Simulation summary

| Crystal | Symmetry | Method | Mean atomic volume [Å³/atom] |
|---|---|---|---|
| LaLiCdAs2 | #156 | PET-OMAD-S (machine-learned potential) | 23 |
| ScInS2 | R3m | LAK | 25 |